Computed values

Cu2SrS2 (Fddd) / r2SCAN / conduction-band effective mass along b: 0.21 m0 / a-axis electron effective mass: 0.24 m0 / electron effective mass me* along the c direction: 0.26 m0
Al3CaLiN4 (I4_1/a) / r2SCAN / electron effective mass in the ab plane: 0.71 m0 / electron effective mass me* along the c direction: 0.76 m0